At the r2SCAN+rVV10 and r2SCAN level, LuO$_{2}$H$_{2}$Cl [P2$_{1}$/m] shows an electron polaron coupling constant α of 3.32, an electron polaron binding energy E$_{p}$ of 164 meV, a polaron effective mass m*$_{p}$ (electron) of 2.1 m_e, a hole polaron coupling constant (Froehlich alpha) of 4.58, a hole polaron binding energy of 231 meV and a mean longitudinal optical phonon energy of 47 meV.
According to r²SCAN, triclinic CaGe$_{2}$O$_{5}$ (at 300 K) has a cubic-to-harmonic force ratio in percent at classical thermal displacements of 14, a percentage share of four-phonon interactions in the scattering of heat-conducting phonons of 6 and a coherences' conductivity κ$_{C}$ as a percentage of total lattice thermal conductivity of 7.